Calculated properties

Si (001) (2×1 phase, H-capped elsewhere), band of the Sb-H stretch of SbH2 bonded to Ge (2 modes per cell) at the reacting site after the step SbH3(g) → SbH2* + H* (at the two atoms of one dimer (bare Ge and bare Ge)), supercell cross-section 2.4 nm²
functional: rev-vdW-DF2
remark: not checked against measurements; the product may have lower forms
IR intensity per cell with the field normal to the surface: 10 km/mol

hydroxylated (101) face of α-cristobalite SiO2 with 4.9 OH nm⁻² present as single silanols, band of the skeletal bend at C bonded to two C and Si (mixed with the C-C stretch of CH bonded to two C; antisymmetric Si-O stretch of O bonded to two Si; one mode per cell) at the reacting site after the step O-H* + SiPh(OMe)3 → O-SiPh(OMe)2* + MeOH, supercell cross-section 1.6 nm²
functional: DFT (PBEsol)
remark: not checked against measurements; the product may have lower forms
IR intensity per cell with the field normal to the surface: 8.5 km/mol